First-principles data

Q: What does PBEsol give for K3CsSe5S in P1, No. 1?
A: The mean atomic volume is 30.1 Å³ per atom.

Task: estimate the HSE06 result for the (11-20) face of Ga3PAsSb in P3m1, No. 156 (4.1 Å thick).
Answer: ionization energy 5.60 eV